Relaxed structures from a DFT study of a neutral C atom on As's site in clean GaAs(001)-c(4×4)β, strained by −3.0% in its plane

They can include metastable forms and reference structures, such as a clean host or a free molecule. Learned potentials proposed many of the starting structures, and made any amorphous part.

A slab (As61CGa48H12), relaxed in r2SCAN+rVV10 with the first 28 atoms held:
122
Lattice="10.9565 0 0 0 10.9565 0 0 0 32.5" pbc="T T F"
H 3.302 0.563 6
H 8.78 0.563 6
H 4.915 2.176 6
H 10.394 2.176 6
H 0.563 3.302 6
H 6.041 3.302 6
H 3.302 6.041 6
H 8.78 6.041 6
H 4.915 7.654 6
H 10.394 7.654 6
H 0.563 8.78 6
H 6.041 8.78 6
As 4.109 1.37 7.02
As 9.587 1.37 7.02
As 1.37 4.109 7.02
As 6.848 4.109 7.02
As 4.109 6.848 7.02
As 9.587 6.848 7.02
As 1.37 9.587 7.02
As 6.848 9.587 7.02
Ga 0 0 8.461
Ga 5.478 0 8.461
Ga 2.739 2.739 8.461
Ga 8.217 2.739 8.461
Ga 0 5.478 8.461
Ga 5.478 5.478 8.461
Ga 2.739 8.217 8.461
Ga 8.217 8.217 8.461
As 1.384 1.33 9.905
As 6.861 1.33 9.917
As 4.069 4.123 9.912
As 9.548 4.122 9.906
As 1.383 6.808 9.913
As 6.862 6.808 9.903
As 4.069 9.602 9.905
As 9.547 9.602 9.912
Ga 5.434 2.7 11.336
Ga 10.915 2.696 11.32
Ga 5.44 8.178 11.316
Ga 10.916 8.179 11.332
Ga 2.662 5.4 11.407
Ga 8.139 5.401 11.391
Ga 2.664 10.882 11.395
Ga 8.144 10.879 11.41
As 4.054 1.322 12.791
As 9.551 1.327 12.79
As 1.292 4.03 12.829
As 6.78 4.048 12.83
As 4.072 6.808 12.781
As 9.533 6.798 12.781
As 1.304 9.523 12.83
As 6.773 9.505 12.83
Ga 2.675 2.666 14.276
Ga 8.174 2.682 14.262
Ga 5.424 5.45 14.27
Ga 10.877 5.422 14.258
Ga 8.162 8.138 14.27
Ga 2.71 8.165 14.258
Ga 5.413 10.905 14.262
Ga 10.911 10.922 14.276
As 6.797 1.311 15.681
As 4.053 4.059 15.679
As 9.523 4.055 15.724
As 1.319 6.789 15.663
As 4.056 9.539 15.724
As 9.526 9.535 15.679
As 1.319 1.311 15.756
As 6.797 6.79 15.751
Ga 5.416 2.681 17.134
Ga 2.671 5.421 17.123
Ga 10.913 8.164 17.113
Ga 8.169 10.904 17.145
Ga 10.87 2.681 17.216
Ga 8.147 5.39 17.225
Ga 5.438 8.195 17.215
Ga 2.714 10.904 17.226
As 4.125 1.318 18.637
As 9.462 1.313 18.637
As 6.785 3.964 18.633
As 1.342 4.059 18.59
As 4.024 6.779 18.575
As 9.564 6.808 18.574
As 1.283 9.522 18.589
As 6.796 9.617 18.634
Ga 5.341 5.336 20.009
Ga 10.906 5.41 20.04
Ga 2.678 8.174 20.04
Ga 8.243 8.248 20.009
Ga 2.71 2.688 20.063
Ga 10.875 10.896 20.063
Ga 5.645 0.17 20.23
Ga 7.939 2.458 20.23
As 6.793 6.791 21.245
C 6.792 1.313 21.418
As 9.537 3.929 21.364
As 4.046 9.656 21.365
As 1.315 1.313 21.456
As 1.314 6.791 21.53
As 4.084 3.977 21.594
As 9.5 9.608 21.594
Ga 8.17 5.411 22.627
Ga 5.415 8.174 22.625
Ga 8.025 0.359 22.686
Ga 5.56 2.268 22.686
Ga 10.889 2.65 22.965
Ga 2.524 5.271 23.036
Ga 0.103 8.312 23.035
Ga 2.694 10.934 22.966
As 6.834 4.103 24.121
As 6.75 9.481 24.12
As 9.443 6.738 24.17
As 4.142 6.846 24.169
As 4.105 1.322 24.42
As 9.48 1.305 24.419
As 1.278 3.874 24.582
As 1.351 9.709 24.581
As 5.894 5.86 25.601
As 7.691 7.724 25.601
As 8.524 3.212 25.654
As 10.369 5.034 25.696
As 3.216 8.549 25.695
As 5.061 10.372 25.654

A slab (As61CGa48H12), relaxed in r2SCAN+rVV10 with the first 28 atoms held:
122
Lattice="10.9565 0 0 0 10.9565 0 0 0 32.5" pbc="T T F"
H 3.302 0.563 6
H 8.78 0.563 6
H 4.915 2.176 6
H 10.394 2.176 6
H 0.563 3.302 6
H 6.041 3.302 6
H 3.302 6.041 6
H 8.78 6.041 6
H 4.915 7.654 6
H 10.394 7.654 6
H 0.563 8.78 6
H 6.041 8.78 6
As 4.109 1.37 7.02
As 9.587 1.37 7.02
As 1.37 4.109 7.02
As 6.848 4.109 7.02
As 4.109 6.848 7.02
As 9.587 6.848 7.02
As 1.37 9.587 7.02
As 6.848 9.587 7.02
Ga 0 0 8.461
Ga 5.478 0 8.461
Ga 2.739 2.739 8.461
Ga 8.217 2.739 8.461
Ga 0 5.478 8.461
Ga 5.478 5.478 8.461
Ga 2.739 8.217 8.461
Ga 8.217 8.217 8.461
As 1.383 1.33 9.914
As 6.862 1.33 9.909
As 4.069 4.122 9.911
As 9.548 4.123 9.906
As 1.384 6.808 9.909
As 6.862 6.809 9.908
As 4.068 9.602 9.906
As 9.548 9.602 9.911
Ga 5.436 2.695 11.328
Ga 10.912 2.702 11.328
Ga 5.436 8.178 11.32
Ga 10.919 8.178 11.328
Ga 2.66 5.401 11.402
Ga 8.142 5.401 11.395
Ga 2.666 10.877 11.403
Ga 8.143 10.884 11.403
As 4.068 1.318 12.791
As 9.538 1.331 12.791
As 1.292 4.042 12.834
As 6.78 4.037 12.825
As 4.063 6.807 12.781
As 9.543 6.799 12.781
As 1.305 9.512 12.835
As 6.773 9.517 12.825
Ga 2.682 2.664 14.26
Ga 8.166 2.682 14.277
Ga 5.415 5.434 14.252
Ga 10.887 5.44 14.277
Ga 2.7 8.148 14.277
Ga 8.172 8.154 14.252
Ga 5.421 10.905 14.277
Ga 10.905 10.923 14.26
As 1.319 1.311 15.72
As 6.797 1.312 15.722
As 4.047 4.055 15.678
As 9.53 4.057 15.722
As 1.319 6.79 15.722
As 6.797 6.79 15.695
As 4.049 9.538 15.722
As 9.532 9.54 15.678
Ga 5.379 2.673 17.158
Ga 10.902 2.689 17.195
Ga 2.667 5.374 17.168
Ga 8.15 5.429 17.176
Ga 5.435 8.156 17.165
Ga 10.918 8.212 17.158
Ga 2.683 10.896 17.205
Ga 8.205 10.912 17.169
As 9.602 1.262 18.644
As 3.986 1.371 18.644
As 6.77 4.025 18.576
As 4.029 6.774 18.569
As 9.56 6.815 18.569
As 6.811 9.557 18.576
As 1.367 3.984 18.651
As 1.258 9.598 18.651
Ga 8.176 2.659 20.008
Ga 5.328 5.331 20.018
Ga 10.923 5.413 20.008
Ga 2.662 8.173 20.008
Ga 8.256 8.254 20.018
Ga 5.409 10.926 20.008
Ga 0.16 0.162 20.305
Ga 2.469 2.467 20.304
As 6.793 6.792 21.263
C 1.314 1.314 21.447
As 9.643 3.943 21.402
As 3.941 9.644 21.402
As 6.793 1.314 21.486
As 1.315 6.792 21.486
As 3.981 3.982 21.553
As 9.603 9.604 21.553
Ga 8.19 5.393 22.62
Ga 5.394 8.192 22.618
Ga 2.435 0.193 22.71
Ga 0.194 2.437 22.709
Ga 8.266 0.104 22.999
Ga 5.318 2.524 22.998
Ga 2.523 5.317 22.999
Ga 0.104 8.267 22.998
As 6.868 4.134 24.174
As 9.451 6.717 24.172
As 4.134 6.869 24.172
As 6.716 9.451 24.173
As 3.823 1.318 24.442
As 9.762 1.311 24.441
As 1.318 3.823 24.443
As 1.31 9.762 24.442
As 8.628 3.136 25.622
As 10.448 4.957 25.621
As 5.885 5.887 25.641
As 7.699 7.699 25.641
As 3.136 8.628 25.621
As 4.956 10.449 25.621

A slab (As61CGa48H12), relaxed in r2SCAN+rVV10 with the first 28 atoms held:
122
Lattice="10.9565 0 0 0 10.9565 0 0 0 32.5" pbc="T T F"
H 3.302 0.563 6
H 8.78 0.563 6
H 4.915 2.176 6
H 10.394 2.176 6
H 0.563 3.302 6
H 6.041 3.302 6
H 3.302 6.041 6
H 8.78 6.041 6
H 4.915 7.654 6
H 10.394 7.654 6
H 0.563 8.78 6
H 6.041 8.78 6
As 4.109 1.37 7.02
As 9.587 1.37 7.02
As 1.37 4.109 7.02
As 6.848 4.109 7.02
As 4.109 6.848 7.02
As 9.587 6.848 7.02
As 1.37 9.587 7.02
As 6.848 9.587 7.02
Ga 0 0 8.461
Ga 5.478 0 8.461
Ga 2.739 2.739 8.461
Ga 8.217 2.739 8.461
Ga 0 5.478 8.461
Ga 5.478 5.478 8.461
Ga 2.739 8.217 8.461
Ga 8.217 8.217 8.461
As 1.383 1.333 9.905
As 6.863 1.326 9.912
As 4.064 4.124 9.914
As 9.553 4.12 9.907
As 1.383 6.806 9.909
As 6.859 6.814 9.907
As 4.071 9.602 9.904
As 9.545 9.601 9.911
Ga 5.444 2.704 11.328
Ga 10.927 2.703 11.333
Ga 5.442 8.19 11.33
Ga 10.914 8.174 11.326
Ga 2.652 5.4 11.412
Ga 8.138 5.399 11.387
Ga 2.669 10.886 11.39
Ga 8.138 10.873 11.413
As 4.066 1.325 12.778
As 9.542 1.332 12.777
As 6.783 4.043 12.825
As 4.07 6.806 12.774
As 9.534 6.793 12.774
As 1.306 9.52 12.811
As 1.295 4.036 12.862
As 6.772 9.515 12.86
Ga 2.705 8.165 14.245
Ga 10.902 10.916 14.241
Ga 2.73 2.678 14.286
Ga 8.185 2.685 14.27
Ga 5.417 5.443 14.262
Ga 10.843 5.42 14.288
Ga 8.16 8.109 14.28
Ga 5.415 10.944 14.291
As 1.32 1.315 15.691
As 6.776 1.383 15.723
As 4.124 4.037 15.724
As 1.318 6.789 15.656
As 4.056 9.538 15.707
As 9.526 9.533 15.656
As 9.461 4.082 15.769
As 6.82 6.721 15.751
Ga 10.892 2.685 17.145
Ga 2.692 5.418 17.094
Ga 5.437 8.14 17.145
Ga 10.882 8.14 17.098
Ga 8.165 10.92 17.094
Ga 2.702 10.93 17.165
Ga 5.639 2.894 17.325
Ga 7.928 5.208 17.384
As 4.112 1.401 18.535
C 6.768 4.028 18.53
As 9.499 6.756 18.522
As 9.471 1.344 18.566
As 1.347 4.057 18.558
As 4.084 6.717 18.559
As 1.278 9.527 18.554
As 6.815 9.558 18.552
Ga 7.929 2.889 19.722
Ga 5.59 5.14 19.723
Ga 10.907 5.438 19.988
Ga 2.684 8.131 19.969
Ga 8.254 8.225 19.991
Ga 5.424 10.942 19.993
Ga 10.868 10.926 20.026
Ga 2.719 2.692 20.053
As 6.78 6.731 21.141
As 9.519 3.958 21.261
As 1.318 1.313 21.435
As 6.815 1.398 21.376
As 3.974 9.604 21.362
As 4.122 4.057 21.484
As 1.318 6.797 21.459
As 9.563 9.567 21.563
Ga 5.415 8.109 22.521
Ga 8.174 5.426 22.554
Ga 8.253 0.188 22.927
Ga 5.321 2.488 22.949
Ga 10.857 2.668 22.866
Ga 2.546 5.303 22.925
Ga 0.148 8.274 22.997
Ga 2.658 10.922 22.958
As 6.867 4.157 24.129
As 9.446 6.732 24.119
As 4.164 6.842 24.134
As 6.735 9.424 24.054
As 3.94 1.296 24.548
As 9.657 1.343 24.527
As 1.283 3.897 24.457
As 1.342 9.665 24.579
As 10.41 5.052 25.638
As 5.912 5.896 25.603
As 7.718 7.732 25.574
As 5.087 10.354 25.625
As 8.556 3.237 25.662
As 3.244 8.532 25.667

A slab (As61CGa48H12), relaxed in r2SCAN+rVV10 with the first 28 atoms held:
122
Lattice="10.9565 0 0 0 10.9565 0 0 0 32.5" pbc="T T F"
H 3.302 0.563 6
H 8.78 0.563 6
H 4.915 2.176 6
H 10.394 2.176 6
H 0.563 3.302 6
H 6.041 3.302 6
H 3.302 6.041 6
H 8.78 6.041 6
H 4.915 7.654 6
H 10.394 7.654 6
H 0.563 8.78 6
H 6.041 8.78 6
As 4.109 1.37 7.02
As 9.587 1.37 7.02
As 1.37 4.109 7.02
As 6.848 4.109 7.02
As 4.109 6.848 7.02
As 9.587 6.848 7.02
As 1.37 9.587 7.02
As 6.848 9.587 7.02
Ga 0 0 8.461
Ga 5.478 0 8.461
Ga 2.739 2.739 8.461
Ga 8.217 2.739 8.461
Ga 0 5.478 8.461
Ga 5.478 5.478 8.461
Ga 2.739 8.217 8.461
Ga 8.217 8.217 8.461
As 1.377 1.333 9.909
As 6.867 1.329 9.912
As 4.068 4.127 9.914
As 9.549 4.119 9.905
As 1.386 6.808 9.909
As 6.859 6.809 9.904
As 4.071 9.596 9.908
As 9.548 9.604 9.911
Ga 5.433 2.692 11.326
Ga 10.905 2.695 11.335
Ga 5.435 8.166 11.331
Ga 10.922 8.182 11.325
Ga 2.668 5.415 11.414
Ga 8.138 5.4 11.387
Ga 2.67 10.888 11.391
Ga 8.153 10.888 11.415
As 4.062 1.32 12.785
As 9.543 1.332 12.823
As 1.297 4.034 12.823
As 6.778 4.038 12.817
As 4.07 6.806 12.819
As 9.539 6.799 12.764
As 1.31 9.525 12.82
As 6.771 9.517 12.82
Ga 10.881 5.429 14.245
Ga 8.17 8.148 14.238
Ga 2.687 2.676 14.267
Ga 8.135 2.682 14.293
Ga 5.415 5.394 14.286
Ga 2.714 8.204 14.288
Ga 5.413 10.899 14.272
Ga 10.941 10.925 14.286
As 6.722 1.341 15.726
As 4.079 3.986 15.728
As 9.527 4.059 15.706
As 1.322 6.795 15.653
As 6.796 6.789 15.689
As 9.53 9.539 15.657
As 1.39 1.29 15.753
As 4.03 9.605 15.77
Ga 10.928 2.683 17.143
Ga 2.674 5.401 17.09
Ga 5.435 8.176 17.144
Ga 10.943 8.202 17.096
Ga 8.145 10.908 17.091
Ga 8.127 5.404 17.167
Ga 5.198 2.46 17.34
Ga 2.895 0.169 17.389
C 4.057 1.335 18.543
As 9.534 1.283 18.547
As 6.717 3.967 18.532
As 4.027 6.774 18.539
As 9.57 6.819 18.536
As 1.344 9.591 18.537
As 1.406 3.999 18.568
As 6.756 9.617 18.562
Ga 5.2 0.183 19.738
Ga 2.918 2.458 19.787
Ga 8.144 2.658 19.987
Ga 5.345 5.331 19.984
Ga 0.002 5.407 19.964
Ga 2.659 8.171 19.987
Ga 8.221 8.268 19.958
Ga 10.912 10.894 20.048
As 6.799 6.795 21.2
As 9.613 3.982 21.346
As 4.001 9.672 21.289
As 1.393 1.337 21.359
As 6.717 1.289 21.377
As 4.01 3.945 21.478
As 1.317 6.791 21.46
As 9.555 9.552 21.555
Ga 5.429 8.219 22.523
Ga 8.175 5.423 22.571
Ga 8.217 0.142 22.915
Ga 0.021 2.661 22.886
Ga 2.508 5.268 22.924
Ga 2.661 10.918 22.915
Ga 5.327 2.49 22.958
Ga 0.133 8.263 22.99
As 6.859 4.145 24.118
As 9.44 6.726 24.14
As 4.157 6.854 24.055
As 6.73 9.441 24.131
As 3.921 1.289 24.535
As 9.661 1.327 24.46
As 1.317 3.903 24.538
As 1.339 9.671 24.543
As 8.558 3.193 25.632
As 5.866 5.892 25.563
As 7.694 7.701 25.6
As 3.214 8.504 25.631
As 10.385 5.029 25.657
As 5.033 10.355 25.661

A slab (As61CGa48H12), relaxed in r2SCAN+rVV10 with the first 28 atoms held:
122
Lattice="10.9565 0 0 0 10.9565 0 0 0 32.5" pbc="T T F"
H 3.302 0.563 6
H 8.78 0.563 6
H 4.915 2.176 6
H 10.394 2.176 6
H 0.563 3.302 6
H 6.041 3.302 6
H 3.302 6.041 6
H 8.78 6.041 6
H 4.915 7.654 6
H 10.394 7.654 6
H 0.563 8.78 6
H 6.041 8.78 6
As 4.109 1.37 7.02
As 9.587 1.37 7.02
As 1.37 4.109 7.02
As 6.848 4.109 7.02
As 4.109 6.848 7.02
As 9.587 6.848 7.02
As 1.37 9.587 7.02
As 6.848 9.587 7.02
Ga 0 0 8.461
Ga 5.478 0 8.461
Ga 2.739 2.739 8.461
Ga 8.217 2.739 8.461
Ga 0 5.478 8.461
Ga 5.478 5.478 8.461
Ga 2.739 8.217 8.461
Ga 8.217 8.217 8.461
As 1.383 1.332 9.896
As 6.859 1.332 9.932
As 4.072 4.125 9.906
As 9.546 4.125 9.901
As 1.379 6.812 9.933
As 6.86 6.811 9.902
As 4.076 9.595 9.901
As 9.547 9.598 9.908
Ga 10.921 2.703 11.304
Ga 5.441 8.182 11.327
Ga 5.452 2.74 11.351
Ga 2.706 5.423 11.42
Ga 8.149 5.407 11.394
Ga 10.88 8.168 11.353
Ga 2.669 10.885 11.373
Ga 8.135 10.851 11.418
As 4.068 1.327 12.759
As 9.545 1.331 12.757
As 1.301 4.047 12.8
As 4.145 6.786 12.824
As 9.466 6.828 12.827
As 1.307 9.519 12.801
As 6.761 4.119 12.864
As 6.801 9.449 12.862
Ga 2.72 2.706 14.222
Ga 8.183 2.711 14.21
Ga 10.869 5.433 14.212
Ga 2.727 8.166 14.213
Ga 5.414 10.888 14.211
Ga 10.876 10.893 14.223
Ga 5.647 5.66 14.455
Ga 7.947 7.939 14.456
As 6.802 1.318 15.624
As 4.114 4.122 15.611
As 1.323 6.795 15.626
As 9.474 9.483 15.611
As 1.323 1.318 15.656
As 9.475 4.12 15.687
C 6.799 6.797 15.654
As 4.114 9.484 15.688
Ga 7.935 5.656 16.868
Ga 5.659 7.943 16.862
Ga 5.426 2.702 17.056
Ga 10.887 2.714 17.096
Ga 2.695 5.421 17.066
Ga 10.899 8.177 17.057
Ga 2.708 10.883 17.105
Ga 8.17 10.896 17.066
As 6.798 4.105 18.443
As 4.105 6.801 18.438
As 9.491 6.799 18.437
As 6.795 9.49 18.444
As 9.536 1.293 18.517
As 4.062 1.352 18.516
As 1.347 4.06 18.523
As 1.288 9.535 18.523
Ga 8.155 2.711 19.897
Ga 5.342 5.346 19.916
Ga 10.883 5.444 19.897
Ga 2.71 8.154 19.897
Ga 8.253 8.251 19.915
Ga 5.439 10.887 19.897
Ga 2.694 2.692 20.011
Ga 10.901 10.905 20.012
As 6.798 6.798 21.169
As 9.607 3.989 21.326
As 3.986 9.609 21.326
As 1.319 1.32 21.429
As 6.798 1.32 21.377
As 1.319 6.798 21.378
As 4.036 4.038 21.534
As 9.558 9.56 21.534
Ga 8.164 5.429 22.543
Ga 5.429 8.167 22.541
Ga 8.264 0.159 22.935
Ga 5.329 2.481 22.935
Ga 10.921 2.676 22.92
Ga 2.479 5.33 22.936
Ga 0.157 8.266 22.935
Ga 2.673 10.921 22.921
As 6.859 4.15 24.104
As 9.445 6.736 24.102
As 4.149 6.861 24.102
As 6.734 9.447 24.103
As 3.932 1.299 24.527
As 9.662 1.341 24.527
As 1.298 3.934 24.529
As 1.339 9.663 24.529
As 8.536 3.227 25.649
As 10.368 5.06 25.648
As 5.885 5.887 25.572
As 7.709 7.71 25.572
As 3.226 8.537 25.648
As 5.057 10.37 25.648

A slab (As61CGa48H12), relaxed in r2SCAN+rVV10 with the first 28 atoms held:
122
Lattice="10.9565 0 0 0 10.9565 0 0 0 32.5" pbc="T T F"
H 3.302 0.563 6
H 8.78 0.563 6
H 4.915 2.176 6
H 10.394 2.176 6
H 0.563 3.302 6
H 6.041 3.302 6
H 3.302 6.041 6
H 8.78 6.041 6
H 4.915 7.654 6
H 10.394 7.654 6
H 0.563 8.78 6
H 6.041 8.78 6
As 4.109 1.37 7.02
As 9.587 1.37 7.02
As 1.37 4.109 7.02
As 6.848 4.109 7.02
As 4.109 6.848 7.02
As 9.587 6.848 7.02
As 1.37 9.587 7.02
As 6.848 9.587 7.02
Ga 0 0 8.461
Ga 5.478 0 8.461
Ga 2.739 2.739 8.461
Ga 8.217 2.739 8.461
Ga 0 5.478 8.461
Ga 5.478 5.478 8.461
Ga 2.739 8.217 8.461
Ga 8.217 8.217 8.461
As 1.386 1.333 9.902
As 6.856 1.336 9.905
As 4.071 4.121 9.909
As 9.55 4.119 9.927
As 1.385 6.808 9.905
As 6.859 6.808 9.901
As 4.073 9.597 9.928
As 9.55 9.6 9.902
Ga 0.002 2.714 11.342
Ga 5.445 2.7 11.338
Ga 5.43 8.141 11.342
Ga 10.922 8.182 11.314
Ga 2.666 5.412 11.403
Ga 8.111 5.397 11.406
Ga 2.684 10.924 11.411
Ga 8.147 10.888 11.382
As 9.552 1.337 12.76
As 4.042 1.394 12.826
As 4.097 6.737 12.825
As 9.54 6.798 12.757
As 1.317 9.526 12.802
As 6.773 9.516 12.799
As 1.369 4.017 12.865
As 6.721 4.07 12.862
Ga 8.168 2.694 14.213
Ga 10.907 5.431 14.211
Ga 2.713 8.148 14.214
Ga 8.142 8.125 14.221
Ga 5.415 10.923 14.214
Ga 10.936 10.95 14.222
Ga 2.914 2.9 14.447
Ga 5.207 5.215 14.449
As 1.384 1.376 15.642
As 6.743 1.379 15.644
C 4.058 4.06 15.625
As 1.385 6.734 15.643
As 6.743 6.735 15.642
As 9.534 9.54 15.622
As 9.534 4.066 15.677
As 4.06 9.539 15.678
Ga 5.204 2.909 16.815
Ga 2.906 5.196 16.821
Ga 10.945 8.149 17.034
Ga 8.145 10.938 17.043
Ga 10.934 2.687 17.113
Ga 8.14 5.438 17.126
Ga 5.444 8.144 17.117
Ga 2.683 10.927 17.123
As 4.085 1.425 18.449
As 6.704 4.006 18.442
As 4.01 6.705 18.436
As 9.538 1.289 18.514
As 1.426 4.081 18.454
As 9.574 6.824 18.506
As 1.286 9.533 18.52
As 6.823 9.569 18.513
Ga 5.43 0.022 19.896
Ga 8.121 2.671 19.893
Ga 0.022 5.431 19.895
Ga 5.352 5.353 19.919
Ga 2.675 8.117 19.893
Ga 8.257 8.252 19.945
Ga 2.694 2.69 19.981
Ga 10.898 10.899 20.009
As 6.8 6.797 21.176
As 9.614 3.985 21.269
As 3.986 9.612 21.27
As 1.324 1.321 21.412
As 6.797 1.328 21.426
As 1.33 6.794 21.426
As 4.034 4.033 21.527
As 9.565 9.564 21.55
Ga 8.191 5.421 22.524
Ga 5.425 8.19 22.523
Ga 10.911 2.678 22.89
Ga 2.678 10.907 22.891
Ga 8.267 0.15 22.957
Ga 5.323 2.503 22.952
Ga 2.504 5.321 22.953
Ga 0.152 8.265 22.957
As 6.873 4.158 24.094
As 9.447 6.731 24.102
As 4.16 6.871 24.093
As 6.732 9.446 24.103
As 3.919 1.289 24.513
As 9.675 1.35 24.522
As 1.29 3.918 24.515
As 1.35 9.673 24.523
As 8.542 3.228 25.646
As 10.377 5.055 25.647
As 5.895 5.893 25.56
As 7.713 7.711 25.568
As 3.229 8.539 25.645
As 5.056 10.375 25.646

A slab (As61CGa48H12), relaxed in r2SCAN+rVV10 with the first 28 atoms held:
122
Lattice="10.9565 0 0 0 10.9565 0 0 0 32.5" pbc="T T F"
H 3.302 0.563 6
H 8.78 0.563 6
H 4.915 2.176 6
H 10.394 2.176 6
H 0.563 3.302 6
H 6.041 3.302 6
H 3.302 6.041 6
H 8.78 6.041 6
H 4.915 7.654 6
H 10.394 7.654 6
H 0.563 8.78 6
H 6.041 8.78 6
As 4.109 1.37 7.02
As 9.587 1.37 7.02
As 1.37 4.109 7.02
As 6.848 4.109 7.02
As 4.109 6.848 7.02
As 9.587 6.848 7.02
As 1.37 9.587 7.02
As 6.848 9.587 7.02
Ga 0 0 8.461
Ga 5.478 0 8.461
Ga 2.739 2.739 8.461
Ga 8.217 2.739 8.461
Ga 0 5.478 8.461
Ga 5.478 5.478 8.461
Ga 2.739 8.217 8.461
Ga 8.217 8.217 8.461
As 1.377 1.337 9.902
As 6.864 1.333 9.905
As 4.071 4.119 9.933
As 9.551 4.12 9.903
As 1.38 6.808 9.906
As 6.864 6.807 9.9
As 4.071 9.601 9.895
As 9.552 9.596 9.934
Ga 10.923 2.703 11.331
Ga 5.443 8.183 11.301
Ga 5.481 2.712 11.352
Ga 2.632 5.398 11.416
Ga 8.147 5.412 11.392
Ga 10.911 8.141 11.355
Ga 2.669 10.887 11.372
Ga 8.162 10.927 11.418
As 4.07 1.325 12.759
As 9.525 1.406 12.827
As 9.568 6.728 12.827
As 4.069 6.81 12.754
As 1.307 9.523 12.802
As 6.784 9.521 12.796
As 6.859 4.024 12.864
As 1.234 4.064 12.865
Ga 2.678 2.677 14.206
Ga 5.445 5.445 14.202
Ga 2.684 8.14 14.227
Ga 8.174 8.138 14.205
Ga 5.444 10.931 14.226
Ga 10.905 10.939 14.209
Ga 8.4 2.912 14.458
Ga 10.677 5.211 14.458
As 6.86 1.374 15.61
As 4.059 4.065 15.628
As 1.269 6.74 15.61
As 9.534 9.54 15.629
As 1.268 1.376 15.673
C 9.536 4.063 15.663
As 6.859 6.739 15.671
As 4.06 9.54 15.675
Ga 10.691 2.913 16.861
Ga 8.384 5.21 16.864
Ga 5.445 2.684 17.057
Ga 2.665 5.425 17.066
Ga 5.469 8.135 17.102
Ga 10.921 8.158 17.058
Ga 2.656 10.938 17.106
Ga 8.169 10.929 17.067
As 9.561 1.367 18.447
As 6.852 4.051 18.445
As 9.549 6.748 18.439
As 4.061 1.356 18.518
As 1.275 4.038 18.452
As 4.033 6.779 18.511
As 1.287 9.538 18.525
As 6.82 9.566 18.517
Ga 8.16 2.66 19.922
Ga 5.393 5.342 19.894
Ga 10.936 5.44 19.923
Ga 8.259 8.202 19.894
Ga 2.651 2.703 19.959
Ga 2.667 8.165 19.952
Ga 5.431 10.933 19.952
Ga 10.892 10.95 19.96
As 6.802 6.796 21.18
As 9.612 3.986 21.322
As 3.983 9.615 21.346
As 1.317 1.324 21.413
As 6.802 1.325 21.434
As 1.317 6.797 21.434
As 4.033 4.035 21.485
As 9.563 9.566 21.486
Ga 8.174 5.422 22.544
Ga 5.431 8.168 22.548
Ga 8.276 0.129 22.944
Ga 5.31 2.504 22.941
Ga 10.923 2.676 22.912
Ga 2.513 5.322 22.943
Ga 0.136 8.287 22.942
Ga 2.663 10.933 22.922
As 6.854 4.16 24.106
As 9.437 6.744 24.104
As 4.162 6.858 24.112
As 6.739 9.438 24.113
As 3.921 1.308 24.533
As 9.675 1.335 24.523
As 1.309 3.922 24.524
As 1.332 9.676 24.533
As 8.541 3.22 25.64
As 10.378 5.056 25.636
As 5.89 5.887 25.593
As 7.708 7.705 25.589
As 3.221 8.544 25.644
As 5.055 10.379 25.647
